Calculated properties

Crystal  Space group  Case  observed  Method  Remark  Result
Th2Co17  R-3m  neutral Co vacancy (site 3 of 4), 38-atom cell  -  DFT (PBEsol)  -  mean density of states in a window of roughly ±0.4 eV centred on EF 1.228 states/eV per atom; degree of spin polarisation around EF -58.98 %; total spin magnetic moment of the cell 44.91 μB; maximum site-projected spin moment 1.627 μB
platinum digermanide  No. 58  neutral Va_Pt, 24-atom cell  -  DFT (PBEsol)  -  average outward breathing displacement of the defect's nearest neighbours -0.140 angstrom; maximum host-atom displacement 0.203 angstrom
Ag3Sn  No. 187  -  -  DFT (PBEsol)  -  mean density of states in a window of roughly ±0.4 eV centred on EF 0.279 states/eV per atom
AlB3P4  No. 12  2D sheet, 1 layer  -  DFT (r2SCAN)  -  E_vac − E_CBM 4.9 eV
MgSn2Ge3O6  No. 25  -  -  rVV10  -  reciprocal of the direction-averaged inverse hole effective mass 0.883 m0; maximum zone-centre vibrational frequency of the computational cell 627.2 cm-1
Ta2O5  Cmmm  (010) surface, 6.5 Å film  Ta2O5 (phase not stated): electron affinity = 3.3 eV  SCAN  -  E_vac − E_CBM 3.6 eV
ScV2N2Br  P-6m2  Se substituting for Br, 1 in 4  -  DFT (PBE)  -  mean density of states in a window of roughly ±0.4 eV centred on EF 0.707 states/eV per atom; degree of spin polarisation around EF 6.76 %; total spin magnetic moment of the cell 1.539 μB; maximum site-projected spin moment 0.553 μB
GaAlO3  No. 148  (0001) surface plane, 13.4 Å film  -  WC  doubtful: it includes the strain energy of another functional's geometry  E_surf 1.2 J/m2
Mg3NiF8  No. 10  -  -  WC  doubtful: it includes the strain energy of another functional's geometry  E_f -3.0 eV/atom
indium arsenide  -  thin film exposing the (110) face, about 9 Å thick, with P for the outermost As  -  DFT (PBEsol)  -  E_vac − E_CBM 4.2 eV
HfSnO4  No. 65  (100) surface plane, 10.2 Å film  -  CHGNet 0.3.0 (machine-learned potential)  -  E_surf 0.9 J/m2
Sc3In4GaBAl3N12  No. 143  -  -  PET-OMat-S (machine-learned potential)  -  volume 13 Å3/atom
In2AlNSb2  No. 119  (100) surface plane, 4.1 Å film  -  PET-OMAD-S (machine-learned potential)  -  E_surf 0.4 J/m2
NaO3Cl  No. 11  -  -  HSE06@PBE  -  theoretical band gap 6.8 eV
Zn3SSeTe  P3m1  -  -  DFT (PBEsol)  -  unit-cell parameter a 4.028 angstrom; c 9.870 angstrom
Zn2PBr  No. 160  2D sheet, 1 layer  -  PBE+D2  doubtful: it includes the strain energy of another functional's geometry  E_f -0.4 eV/atom